1. Sr2AuGaP [#11]: r2SCAN+rVV10 principal component of the electric field gradient at the gold site 48.0 ×10²¹ V/m², electric field gradient asymmetry η at the gold nucleus 0.56, unsigned quadrupole coupling constant (QCC) of Au 635 MHz, highest Au NQR frequency 334 MHz
2. LaMg2NbN4 [Pmn21], Zr on La's site: r2SCAN with HSE06 band edges (remark: further charges may be stable) (+/0) thermodynamic transition level below the conduction band edge 0.50 eV
3. orthorhombic lead zirconium oxide, Fe at the Zr position (Fe_Zr), in the growth limit that most favours this defect: r2SCAN with HSE06 band edges (remark: further charges may be stable) formation energy with the Fermi level at midgap 0.02 eV
4. KLiPuS3 [Cmcm]: DFT-r2SCAN electric field gradient asymmetry η at the potassium nucleus 0.60, principal component of the electric field gradient at the lithium site 0.048 ×10²¹ V/m², electric field gradient asymmetry η at the lithium nucleus 0.98
5. NbFeAl2 [#123]: r2SCAN + SOC magnetocrystalline anisotropy coefficient 0.16 MJ/m³, E_MCA 0.055 meV per magnetic atom
6. SrAgSeF [#129]: HSE06 + SOC relaxation-time-normalized electrical conductivity of the undoped crystal at 900 K 2.7e-05 ×10¹⁸ per Ω m s
7. V2Te2O7F2 [#2], 300 K: r2SCAN+U+rVV10 lattice thermal conductivity κL 2.5 W m⁻¹ K⁻¹, lattice thermal conductivity without isotope scattering 2.5 W m⁻¹ K⁻¹, κL at 100 nm grain size 2.1 W m⁻¹ K⁻¹, phonon thermal diffusivity Dph 1.0 mm²/s, Cv-weighted anharmonic phonon linewidth as % of frequency 3.3
8. R3m Sb2TeSe2(0001) on C2/m As2Te3(001): r2SCAN+rVV10 potential step due to the interface dipole -0.18 eV